First-principles data

Compound; Case; Method; Remark; Result
Si(100)-(2×1):H with one H per dimer atom; "reaction Hf(MeCp)2Me(OMe) → Hf(MeCp)2(OMe)* + Me* (opening one of the surface's Si-Si bonds; Hf(MeCp)2Me(OMe) = methoxo(methyl)bis(methylcyclopentadienyl)hafnium), 1.18 nm² surface unit cell, gas-phase pressure of 10 Pa"; transition-state theory on optB88-vdW//r2SCAN+rVV10; "r2SCAN+rVV10 missed its lab check on sticking probabilities; from a constrained structure, not a true saddle; with estimated vibrations"; decadic logarithm of the rate coefficient in s⁻¹ for reaction out of the adsorbed state at 250 °C -2.2
model Ru native oxide: disordered RuO2 overlayer on Ru(0001), 3.8 OH per nm²; reaction Ru(EtCp)2 → Ru(EtCp)* + EtCp* (Ru(EtCp)2 = bis(ethylcyclopentadienyl)ruthenium), 1.57 nm² surface unit cell, gas-phase pressure of 10 Pa; transition-state theory on rev-vdW-DF2//r2SCAN+rVV10; "this method missed its lab check on sticking probabilities; a lower path may exist; its electronic state is in doubt; one patch of a glass that a learned potential made; the saddle covers only part of the step; with estimated vibrations"; decadic logarithm of the rate coefficient in s⁻¹ for reaction out of the adsorbed state at 250 °C -4.8
tungsten (110) surface with an ordered (2×1) oxygen adlayer in three-fold hollows at half-monolayer coverage; reaction MoO2Cl2 → MoO2Cl* + Cl*, supercell area of 1.13 nm²; optB88-vdW//r2SCAN+rVV10; "r2SCAN+rVV10 missed its lab check on barriers; a lower path may exist; a structure isn't fully relaxed; other bonds change too"; ΔE‡ relative to the separated reactants -1.79 eV
amorphous HfO2 with 6.7 OH per nm² plus the O-MoOF3* groups left by O-H* + MoOF4 → O-MoOF3* + HF; reaction MoOF3* + H2 → MoHF3(OH)*, supercell area of 1.19 nm²; rev-vdW-DF2//r2SCAN+rVV10; "not checked against measurements; one patch of a glass that a learned potential made; the precursor's own reaction is doubtful"; "transition-state energy relative to the adsorbed state 1.91 eV; ΔE‡ relative to the separated reactants 1.83 eV; ΔE, separated reactants → adsorbed products 0.73 eV"
bare Ru(0001); "reaction Co(CO)3(NO) → Co(CO)2(NO)* + CO* at a full inhibitor layer of (dimethylamino)trimethylsilane (bound by SiMe3(NMe2) → SiC5H14N* + ½ H2; 1.9 per nm²), 1.57 nm² cell"; r2SCAN+rVV10; "not checked against measurements; the inhibitors move aside, over an unknown barrier"; ΔE, separated reactants → adsorbed products -3.60 eV
methylated amorphous SiO2 (a model of SiOCH), with 2.8 Si-CH3 and 1.4 OH per nm²; "bis(N,N'-diisopropylacetamidinato)cobalt adsorbed on a full inhibitor layer of (dimethylamino)trimethylsilane (bound by SiMe3(NMe2) + H* → SiC3H9* + C2H7N; 0.7 per nm²), 1.45 nm² cell"; ωB97M-V//r2SCAN+rVV10; "not checked against measurements; one patch of a glass that a learned potential made; the slab may have a lower form"; adsorption energy for molecular (undissociated) adsorption, negative if favourable -0.99 eV
Cu (111), bare; bis(acetylacetonato)dicarbonylruthenium adsorbed, 1.48 nm² surface unit cell, gas-phase pressure of 10 Pa; transition-state theory on optB88-vdW//r2SCAN+rVV10; "not checked against measurements; the adsorbed molecule has a nearly broken bond"; log10(equilibrium coverage) of the molecularly adsorbed species at 250 °C, as a fraction of sites and with reactions neglected -1.4
bare TiN(100); "Mo(CO)6 adsorbed on a full inhibitor layer of butyltrihydroxysilane (bound by Si(nBu)(OH)3 → SiC4H11O3* + ½ H2; 5.6 per nm²), less one molecule per cell,, 1.78 nm² cell, gas at 10 Pa"; transition-state theory on rev-vdW-DF2//r2SCAN+rVV10; "not checked against measurements; its electronic state is in doubt; with estimated vibrations"; log10(equilibrium coverage) of the molecularly adsorbed species at 250 °C, as a fraction of sites and with reactions neglected -8.5
bare Mo(110); "reaction MoF6 → MoF4* + F* + F* at a full inhibitor layer of butanal (bound by butanal → C4H7O* + ½ H2; 5.9 per nm²), 1.54 nm² cell"; r2SCAN+rVV10; the inhibitors move aside, over an unknown barrier; "minimum reacting Mo-F separation at the transition state among 3 2.09 Å; reacting Mo-F distance at the transition state, longest of 3 3.27 Å; reacting Mo–Mo distance in the transition state 4.37 Å"
amorphous MoO3 with 4.1 OH per nm² (a model of molybdenum's native oxide), carrying the product of O-H* + Ru(dmpd)2 → O-Ru(dmpd)* + Hdmpd; H2 adsorbed, 1.46 nm² cell; r2SCAN+rVV10; "one patch of a glass that a learned potential made; the precursor's own reaction is doubtful"; "shortest H–H distance between the molecule and the surface 2.03 Å; net Bader charge on the adsorbed molecule 0.01 e"
Si0.5Ge0.5(100) terminated with OH on the Si atom and H on the Ge atom of every dimer, on alternate sides of the row; "reaction O-[C3H9Si]* + MoO2Cl2 → O-MoOCl2(O[C3H9Si])* at a full inhibitor layer of (dimethylamino)trimethylsilane (bound by SiMe3(NMe2) + H* → SiC3H9* + C2H7N; 3.3 per nm²), less one molecule per cell,, supercell area of 1.22 nm²"; HSE06-D3(BJ)//r2SCAN+rVV10; "not checked against measurements; one random arrangement of the alloy"; "ΔE‡ relative to the separated reactants 0.94 eV; transition-state energy relative to the adsorbed state 1.89 eV; ΔE, separated reactants → adsorbed products -0.33 eV"
AlN(0001), with NH2 on three in four of the top Al atoms and NH3 on the rest, carrying the product of Mo(cht)(CO)3 → Mo(cht)(CO)2* + CO; reaction Mo(cht)(CO)2* + H2 → Mo(cht)(CO)2(H2) (which leaves the surface), supercell area of 1.00 nm²; r2SCAN+rVV10; "an unconfirmed saddle; the polar slab has an unscreened field"; "lower bound on the imaginary frequency of the transition state 248 1/cm; ZPE correction to the transition-state energy, relative to the separated reactants 0.06 eV"
β-Si3N4(0001) (surface coverage per nm²: 6.0 Cl, 6.0 NH); reaction Cl* + MoF6 → F* + MoF5Cl, 1.50 nm² surface unit cell, gas-phase pressure of 10 Pa; transition-state theory on optB88-vdW//r2SCAN+rVV10; "r2SCAN+rVV10 missed its lab check on sticking probabilities; with estimated vibrations"; decadic logarithm of the rate coefficient in s⁻¹ for reaction out of the adsorbed state at 250 °C -5.7
bare cubic-phase TaN(100) with a distortion; "HfCl4 adsorbed on a full inhibitor layer of (dimethylamino)trimethylsilane (bound by SiMe3(NMe2) → SiC5H14N* + ½ H2; 1.9 per nm²), less one molecule per cell,, supercell area of 1.54 nm²"; transition-state theory on rev-vdW-DF2//r2SCAN+rVV10; "not checked against measurements; its electronic state is in doubt; the ideal slab's distortion is peculiar to this cell; with estimated vibrations"; "activation energy of non-dissociative desorption at 250 °C (Arrhenius) 2.63 eV; 150 °C rate constant for desorption as the intact molecule, as log10(k/s⁻¹) -13.4; 250 °C rate constant for desorption as the intact molecule, as log10(k/s⁻¹) -7.4; 350 °C rate constant for desorption as the intact molecule, as log10(k/s⁻¹) -3.3"